{"formula": "tetragonal RaAgPoF(100) surface", "sg": "P4/nmm", "case": "4.7 Å slab", "xc": "PBEsol", "EA [eV]": 2.98}
{"formula": "CaYS2", "case": "(110) film, about 11 Å thick ({100} on the underlying cubic axes)", "xc": "SOGGA", "near-Fermi-level density of states (DOS, window half-width ≈ 0.2 eV) [states/eV per atom]": 0.278}
{"formula": "tetragonal RbLiCl₂(100) surface", "sg": "P4/nmm", "case": "7.1 Å slab", "xc": "v2-sregTM", "EA [eV]": 1.44}
{"formula": "La2Zn2Al3", "sg": "P21/m", "xc": "HSE06", "near-Fermi-level density of states (DOS, window half-width ≈ 0.4 eV) [states/eV per atom]": 0.395}
{"formula": "tetragonal Ba₄Ga₆Al₈SiGe", "sg": "I4̄2m", "xc": "MACE-MPA-0 (machine-learned potential)", "v_t (polycrystal) [km/s]": 2.432, "θ_D from the mean sound velocity [K]": 283.2}
{"formula": "monoclinic PdP₂S₆", "sg": "C2", "case": "two-dimensional crystal, 2 ML", "xc": "r²SCAN+D3(BJ)", "EA [eV]": 5.58}
{"formula": "ZrPdAl5", "sg": "P4/mmm", "case": "Ni substituting for Pd, 1 in 4", "xc": "HSE06", "near-Fermi-level density of states (DOS, window half-width ≈ 0.4 eV) [states/eV per atom]": 0.310}
{"formula": "WV₃Se₈", "case": "neutral selenium vacancy (Vac(Se)) (site 3 of 4) in a sheet, 36-atom cell, chemical potentials of the pure elements", "xc": "HSE06", "remark": "doubtful: it includes the strain energy of another functional's geometry", "defect formation enthalpy ΔH_f [eV]": 2.21}
{"formula": "monoclinic NbCl₃Br", "sg": "C2/m", "case": "neutral copper at an interstitial site (Cuᵢ), 30-atom supercell", "xc": "TASK", "net magnetic moment of the simulation cell (spin only) [μB]": 1, "maximum spin magnetic moment on a single atom [μB]": 0.396}
{"formula": "HfVS₂Se₂", "case": "selenium-site tellurium (Te(Se)) (next to 2 Hf and 1 V) in a sheet, 1 out of 12", "xc": "HSE03", "remark": "doubtful", "E_vac − E_F [eV]": 6.13}
{"formula": "K2Ni4TeSe3", "sg": "Amm2", "xc": "MS1", "remark": "doubtful: it includes the strain energy of another functional's geometry", "enthalpy of mixing ΔH_mix from the I4/mmm end members KNi₂Te₂ and KNi₂Se₂ [meV atom⁻¹]": -13.39}
{"formula": "triclinic MoReSn₂S₈", "sg": "P1", "case": "tin-site antimony (Sb(Sn)) (site 1 of 2), 1 out of 6", "xc": "rVV10", "near-Fermi-level density of states (DOS, window half-width ≈ 0.4 eV) [states/eV per atom]": 0.376}
{"formula": "tetragonal WSi(100) surface", "sg": "P4/nmm", "case": "11.0 Å slab", "xc": "PBEsol", "surface energy σ [J/m2]": 3.35}
{"formula": "cubic PtNiAl₂(110) surface", "sg": "Fm3̄m", "case": "6.3 Å slab", "xc": "HSE06", "calculated energy gap [eV]": 0.00}
{"formula": "BaTiRhP2", "sg": "I-4m2", "case": "neutral Ti-on-Rh antisite, 25-atom cell, from the pure elements", "xc": "PET-OMAD-S (machine-learned potential)", "defect formation enthalpy ΔH_f [eV]": 0.43}
{"formula": "triclinic Nb₈FeS₉", "sg": "P1", "case": "middle pair", "xc": "r²SCAN+rVV10", "near-Fermi-level density of states (DOS, window half-width ≈ 0.4 eV) [states/eV per atom]": 0.531}
{"formula": "LaCu2SnSb", "sg": "P4/nmm", "xc": "r²SCAN", "near-Fermi-level density of states (DOS, window half-width ≈ 0.2 eV) [states/eV per atom]": 0.124}
{"formula": "tetragonal MgY₂Au(110) surface", "sg": "P4/mmm", "case": "12.9 Å slab", "xc": "HSE06", "near-Fermi-level density of states (DOS, window half-width ≈ 0.2 eV) [states/eV per atom]": 0.723}
{"formula": "trigonal Y₃PTe₂(101̄0) surface", "sg": "P3̄m1", "case": "10.7 Å slab", "xc": "PBEsol", "near-Fermi-level density of states (DOS, window half-width ≈ 0.2 eV) [states/eV per atom]": 0.594}
{"formula": "hexagonal SrPt₂Si(112̄0) surface", "sg": "P6₂22", "case": "10.3 Å slab", "xc": "r²SCAN+SOC", "remark": "doubtful: it includes the strain energy of another functional's geometry", "surface energy σ [J/m2]": 1.40}
{"formula": "orthorhombic Mn₂FePt₂Ni₇", "sg": "Cmmm", "xc": "AM05", "near-Fermi-level density of states (DOS, window half-width ≈ 0.4 eV) [states/eV per atom]": 0.978, "spin polarization near the Fermi level [%]": -3.41, "maximum spin magnetic moment on a single atom [μB]": 3.376}
{"formula": "MgPtIn", "case": "(100) slab, thickness ≈ 14 Å, Al substituted for the outermost In", "xc": "HSE06", "calculated energy gap [eV]": 0.00}
{"formula": "tetragonal AgCuHgSiSe₄", "sg": "I4̄", "case": "mercury-site gold (Au(Hg)), 1 out of 4", "xc": "r²SCAN", "unit cell dimension a [Å]": 5.865, "cell length c [Å]": 11.11, "mean distance between the dopant and its 4 nearest neighbours [Å]": 2.622, "ΔV_atom/V_atom [%]": -0.908}
{"formula": "monoclinic Ge₃Se₂Te(010) surface", "sg": "P2₁/m", "case": "10.1 Å slab", "xc": "PBEsol", "surface energy σ [J/m2]": 0.36}